Calculated properties

PtSeTe [P3m1], +2.4% uniaxial strain parallel to [11-20] / DFT-PBE / density of states within about 0.2 eV of the Fermi level 0.319 states/eV per atom / energy relative to the unstrained cell 4.549 meV/atom / uniaxial stress, positive in tension 2.529 GPa
Ba3Zr2TiO9 [P4/mmm], +1% uniaxial strain along [110], other dimensions held / MACE-MPA-0 (machine-learned potential) / energy relative to the unstrained cell 1.226 meV/atom / uniaxial stress, positive in tension 2.651 GPa
ordered Cd0.5Zn0.5F2, two-dimensional (2D) nanosheet, +3.6% uniaxial strain along the shortest lattice vector / DFT-PBEsol / energy relative to the unstrained cell 4.495 meV/atom / uniaxial stress, positive in tension 1.355 N/m
ordered Hf0.25Ti0.75O2 [C222], +2.4% uniaxial strain parallel to [010] / DFT (LDA) / mean electron effective mass 0.66 electron masses
Sn2BiNbO6, sheet, +1.6% biaxial strain in its plane / hybrid DFT (HSE06) / electron affinity 2.40 eV
Co2NiAl [P-6m2] / EAM (force field) (remark: doubtful: it relaxed to a cell whose proportions differ from the given one's by over 8%) / lowest optical phonon at the zone centre (negative if imaginary) 87.32 cm⁻¹
PtCu3Al6 [Pm] / PET-MAD-S 1.6 (machine-learned potential) / lowest optical phonon at the zone centre (negative if imaginary) 105.7 cm⁻¹
ScYN2 [P4/mmm], on the lattice of ScInN2 / MACE-MPA-0 (machine-learned potential) / shear modulus (Hill average) 163.8 GPa / Young's modulus (Hill average) 398.8 GPa / elastic constant C11 460.2 GPa / elastic constant C12 149.8 GPa / elastic constant C13 107.7 GPa / elastic constant C33 467.3 GPa
LiCrTiO4 [Imma] / MACE-MPA-0 (machine-learned potential) / bulk modulus 109 GPa
TaP [P-6m2], constrained to the MoP lattice / rSCAN / density of states within about 0.2 eV of the Fermi level 0.147 states/eV per atom
MoTe2, two-dimensional (2D) nanosheet, -2% in-plane uniaxial strain perpendicular to the shortest lattice vector / DFT (LDA) (remark: doubtful) / density of states within about 0.2 eV of the Fermi level 0.170 states/eV per atom
PbMgSSe [R3m], at a pressure of 4 GPa / DFT-PBE / calculated smallest direct gap 2.297 eV
WReSeTe3 [Pm] / LAK / density of states within about 0.4 eV of the Fermi level 0.317 states/eV per atom
Ta2NbCrN4 [P3m1], +3.6% (0001) biaxial strain / DFT-PBE (remark: doubtful) / lattice constant a 3.309 Å / lattice constant c 10.80 Å / density 9.123 g/cm³ / mean distance to the nearest neighbour 1.965 Å / shortest distance from N to its first shell of neighbours 1.911 Å / longest distance from N to its first shell of neighbours 2.174 Å
AgPt2YO4 [I4/mmm] / MACE-MPA-0 (machine-learned potential) / formation energy -1.22 eV per atom
In2Al3As5 [R3m], +3% biaxial strain in the (0001) plane, other dimensions held / DFT-PBE / hole mass (harmonic mean over directions) 0.125 m_e
Cu2InGaO4 [P-3m1], (10-10) plane strained biaxially by +2%, remaining dimensions unchanged / DFT-PBE (remark: doubtful) / energy relative to the unstrained cell 10.47 meV/atom
SbBN2 [P3m1] / rev-vdW-DF2 / density 5.115 g/cm³ / mean distance to the nearest neighbour 1.818 Å / lattice constant a 2.872 Å / lattice constant c 21.89 Å
HgSiNP [P-6m2] / rev-vdW-DF2 (remark: doubtful) / mean Fermi velocity 3.332 10⁵ m/s
GeSc2Se4, two-dimensional (2D) nanosheet, ε_biax = -1.5% in plane / vdW-DF-C09 (remark: doubtful) / ionization potential 5.23 eV
NiAs-type NbS [P6_3/mmc], (0001) plane strained biaxially by +3%, remaining dimensions unchanged / DFT (r2SCAN) / lowest optical phonon at the zone centre (negative if imaginary) 134.3 cm⁻¹
SnGeSeTe [Pm] / r2SCAN+rVV10 / formation energy -0.22 eV per atom
ordered Mg0.5Zn0.5O [Pmn2_1] / rigid-ion Morse (force field) / volume 11.8 Å³ per atom
ZnSn3O4 [Pmm2] / PBE+D3 / hole mass (harmonic mean over directions) 0.713 m_e